DFT results

With transition-state theory on rev-vdW-DF2//r²SCAN+rVV10, we obtain for tricarbonyl(trimethylenemethane)ruthenium adsorbed on a full inhibitor layer of dichlorodimethylsilane (bound by SiMe2Cl2 + H* → SiC2H6Cl* + HCl; 2.6 per nm²), less one molecule per cell, on a-Si₃N₄ slab terminated by NH₂ (4.3 nm⁻²) and NH (4.3 nm⁻²) (1.16 nm² cell, gas at 10 Pa) (remark: not checked against measurements; one patch of a glass that a learned potential made; the slab has a lower form; with estimated vibrations) a log10 θ_eq of the intact molecule at 250 °C, neglecting reactions of -9.4.